Simulation summary

Task: estimate the r2SCAN+rVV10 result for an isolated manganese adatom on the (110) surface of molybdenum subjected to 3% tensile biaxial strain.
Answer: nearest-neighbor Mo distance at the saddle point of the minimum-barrier hop 2.57 Å, height above the topmost atom of the clean surface at the saddle point of the lowest-barrier hop 2.07 Å, atoms-in-molecules (AIM) charge at the saddle point of the minimum-barrier hop 0.23 e and Hirshfeld spin moment (absolute value) of the diffusing adatom at the top of the lowest hopping barrier 4.43 μB